DFT results

[r2SCAN] ZrO₂ (space group #137), tetragonal structure, uniaxial tension along [100], other stresses relaxed (remark: past the first instability in r2SCAN): bond distance r_Zr–O (bond with the largest elongation, ε_tensile = 17.5%) = 2.922 Å, bond distance r_Zr–O (bond with the largest elongation, ε_tensile = 20%) = 3.040 Å, bond distance r_Zr–O (bond with the largest elongation, ε_tensile = 22.5%) = 3.143 Å, bond distance r_Zr–O (bond with the largest elongation, ε_tensile = 25%) = 3.223 Å, bond distance r_Zr–O (bond with the largest elongation, ε_tensile = 27.5%) = 3.279 Å, bond distance r_Zr–O (bond with the largest elongation, ε_tensile = 30%) = 3.339 Å